## monoclinic Mg3Se2S in Pm, monoclinic
MS1 results
cell volume per atom: 25.2 Å³ per atom

## SrScSb in I4/mmm, Ti substituting for Sc, 1 in 10
r2SCAN+rVV10 results
remark: doubtful: it includes the strain energy of another functional's geometry
energy of substitution: -0.48 eV

## tetragonal Ni3Mn in I4/mmm, tetragonal
DFT-PBEsol results
remark: not the ground state
calculated bandgap: 0.00 eV
lab value: Ni3Mn (ordered fcc, Pm-3m): band gap 0 eV (metallic, no gap)

## rhombohedral SnSTe in R3m, rhombohedral, neutral sulfur vacancy defect (site 2 of 2), 24-atom cell
DFT-r2SCAN results
density of states within about 0.4 eV of the Fermi energy: 0.246 states/eV per atom

## rhombohedral IrZnF6 in R-3, rhombohedral, neutral iridium on the zinc site, 32-atom cell
DFT-PBEsol results
density of states within about 0.4 eV of the Fermi energy: 0.556 states/eV per atom
spin polarisation in the vicinity of the Fermi level: -44.56 %
M_tot per cell: 2.965 μ_B
largest local magnetic moment (spin contribution): 0.533 μ_B

## cubic Al2Mo3C in P4132, cubic
r2SCAN+D3(BJ)-ATM results
density of states within about 0.4 eV of the Fermi energy: 0.621 states/eV per atom

## Ba3Cu2O5 in Immm, (010) surface, 8.1 Å film
DFT-r2SCAN results
density of states within about 0.2 eV of the Fermi energy: 0.686 states/eV per atom

## monoclinic In4Cu2Au(100) slab in C2/m, monoclinic, 3.6 Å film
DFT-HSE06 results
electron work function: 3.87 eV

## monoclinic InAl5Pt4 in Cm, monoclinic
DFT-r2SCAN results
density of states within about 0.4 eV of the Fermi energy: 0.181 states/eV per atom
energy of mixing ΔE_mix (reference states: Pt2In3 and Pt2Al3, both in space group P-3m1): 28.10 meV/atom

## orthorhombic Ga5NiPdSr(100) slab in Imm2, orthorhombic, 10.0 Å film
PET-OMat-S (machine-learned potential) results
surface energy: 0.80 J m⁻²

## rhombohedral BiCa2Sb(11-20) slab in R3m, rhombohedral, 7.3 Å film
DFT-PBEsol results
calculated bandgap: 0.00 eV

## orthorhombic Zn3Mg2S5 in Imm2, orthorhombic, neutral sulfur self-interstitial, 30-atom cell
DFT-HSE06 results
calculated widest gap in the density of states around EF: 3.426 eV
calculated HOMO-LUMO gap: 3.426 eV

## LaSc3O6 in R3, neutral Sc vacancy (site 1 of 3), 40-atom cell, from the pure elements
MACE-MPA-0 (machine-learned potential) results
E_f: 11.26 eV

## trigonal Cd4S3Se in P3m1, trigonal, neutral cadmium vacancy defect (site 2 of 4), 32-atom cell, from the pure elements
DFT-r2SCAN results
E_f: 3.89 eV

## hexagonal Mo3Ti3Ge2Si(10-10) slab in P-62m, hexagonal, 12.0 Å film
DFT-HSE06 results
remark: doubtful: it includes the strain energy of another functional's geometry
surface energy: 2.25 J m⁻²

## tetragonal Hf3Mg5 in P4/mmm, tetragonal
DFT-PBEsol results
density of states within about 0.4 eV of the Fermi energy: 0.649 states/eV per atom

## monoclinic Hg2MgTe3 in Cc, monoclinic
DFT-PBEsol results
cell volume per atom: 34.1 Å³ per atom

## Mg8Pt4Pd2ZnIn in P2/m
PET-MAD-S 1.6 (machine-learned potential) results
bulk elastic modulus: 91 GPa

## orthorhombic GaVTa in Imma, orthorhombic
DFT-PBEsol results
bulk elastic modulus: 195 GPa

## hexagonal GaInS2 in P63mc, hexagonal, neutral indium on the gallium site, 32-atom cell
r2SCAN+D3(BJ) results
average displacement of first-nearest-neighbor atoms away from the defect site: 0.138 Å
maximum atomic displacement in the host lattice: 0.202 Å

## orthorhombic BiInSc4N2 in Amm2, orthorhombic
BEEF-vdW results
calculated bandgap: 0.00 eV

## rhombohedral Nb2WTi2C5 in R3m, rhombohedral, neutral carbon vacancy defect (next to 6 Nb), 40-atom cell
DFT-r2SCAN results
average displacement of first-nearest-neighbor atoms away from the defect site: 0.050 Å
maximum atomic displacement in the host lattice: 0.127 Å

## AlIrRuTi, film with its surfaces parallel to the (110) planes, about 11 Å thick, with Tl for the outermost Al
DFT (LDA) results
density of states within about 0.2 eV of the Fermi energy: 0.573 states/eV per atom

## InSbSe3, 2D form
r2SCAN+D4 results
remark: doubtful
electron affinity χ: 4.46 eV

## trigonal VHf2S4Se2 in P-3m1, trigonal, neutral vanadium vacancy defect, 36-atom cell
PBEsol+DMFT results
largest persistent d-electron local moment in the paramagnet: 0.433 μ_B
maximum short-time (τ = 0) d-shell moment: 1.829 μ_B

## AuHf in P4/nmm
rMS-RPBEl results
remark: doubtful: it includes the strain energy of another functional's geometry
E_form: -0.62 eV atom⁻¹

## tetragonal silver lanthanum double molybdate in I-4, tetragonal, zinc replacing silver, 1 in 4
DFT (LDA) results
remark: doubtful
M_tot per cell: 0.332 μ_B
largest local magnetic moment (spin contribution): 0.077 μ_B

## triclinic Cu3YP2 in P-1, triclinic, neutral copper self-interstitial, 24-atom cell, from the pure elements
WC results
remark: doubtful: it includes the strain energy of another functional's geometry
E_f: 2.41 eV

## monoclinic MoWLa2C3(010) slab in Cm, monoclinic, 3.4 Å film
rev-vdW-DF2 results
electron work function: 2.29 eV

## A15 RhNb3, gold replacing rhodium, 12.5% Au
DFT-r2SCAN results
unit-cell edge length a: 5.157 Å
average nearest-neighbor distance at the 12-coordinate dopant site: 2.917 Å
per-atom volume change ΔV/V0: 0.569 %

## orthorhombic gallium(III) antimonide in Cmc21, orthorhombic
DFT-PBEsol results
cell volume per atom: 28.5 Å³ per atom

## Sc2Pd2Ag in P4/mbm
DFT-HSE06 results
calculated bandgap: 0.00 eV